triclinic Ag₅Zn₂ (space group P1̄) | DFT-PBEsol | V/N 15.9 A^3/atom
Hf2ZrN2 (space group R3m) | DFT-PBEsol | near-Fermi-level density of states (DOS, window half-width ≈ 0.2 eV) 0.439 states/eV per atom
CaCuO2 (space group Cmmm) | DFT-r2SCAN | maximum first-shell bond length around calcium 2.536 Å
monoclinic HfZrTiSe₆ (space group Cm) | HSE06+D3(BJ) | computed Eg 0.66 eV